First-principles data

Crystal  Space group  System  Method  Remark  Result
tetragonal Bi2La2PSc2  No. 139  (100)-oriented surface, 4.8 Å thick  PBEsol  -  work function 3.07 eV
monoclinic Ga2In4P5Sb  No. 5  -  HISS+SOC  -  me* 0.10 m_0
RbK2LaBr6  R3  Ba substituting for La, 1 in 4  SevenNet-l3i5+D3(BJ) (machine-learned potential)  -  substitution energy E_sub 0.86 eV
cubic NbRhTaTi  No. 216  (110)-oriented surface, 8.9 Å thick  PBEsol+DMFT  -  largest persistent d-electron local moment in the paramagnet 0.322 μB; largest equal-time local magnetic moment of any d shell 1.813 μB; quasi-particle mass in units of the bare band mass 1.141
TiMo3Te8  P-6m2  -  r2SCAN+SOC  -  DOS near EF (about ±0.4 eV) 0.234 states/eV per atom
1T-NbS2  P-3m1  Pd substituting for Nb, 1 in 9  r2SCAN+D3(BJ)  -  substitution energy E_sub 3.38 eV
orthorhombic Hf6TiZr2  No. 38  -  BLYP  doubtful: it includes the strain energy of another functional's geometry  enthalpy of formation 0.07 eV atom⁻¹
tetragonal CoCuNi  No. 99  Cu_Co^0 defect (next to 4 Co, 4 Cu and 4 Ni), 54 atoms per supercell, pure elements as reference  PBEsol  -  formation energy 0.07 eV
rhombohedral AgAl3Ti  No. 160  Al_i^0 defect, supercell of 35 atoms  r2SCAN  -  DOS near EF (about ±0.4 eV) 0.434 states/eV per atom
tetragonal LaO6SrTi2  No. 121  -  r2SCAN+SOC  -  DOS near EF (about ±0.4 eV) 0.293 states/eV per atom
SrHfZr2N4  R3m  neutral Sr vacancy, 32-atom cell, from the pure elements  PET-OMAD-S (machine-learned potential)  -  formation energy 1.64 eV
tetragonal Ba2MnO4S2U  No. 139  -  r2SCAN  -  maximum local spin moment 4.452 μB
tetragonal AgAlLa4  No. 123  -  r2SCAN+SOC  -  computed E_gap 0.00 eV
HgZn2S3  P21  (110) surface, 7.6 Å film  r2SCAN+D3(BJ)  -  IP 6.25 eV
orthorhombic Se4SnZr  No. 36  two-dimensional structure, 1-layer-thick film  HSE12s  -  computed E_gap 1.45 eV
triclinic BaCu2Sb2Se6  No. 2  (010)-oriented surface, 20.4 Å thick  HISS  -  computed E_gap 1.57 eV